{"compound": "Ti6Ga2N (titanium gallium nitride)", "space_group": "No. 123", "method": "r2SCAN", "largest atomic moment [μB]": 0.67, "magnetisation [T]": 0.00, "size of the spin polarisation at Fermi level [%]": 0.00, "lead of parallel spins over the best other order [meV per magnetic atom]": -12}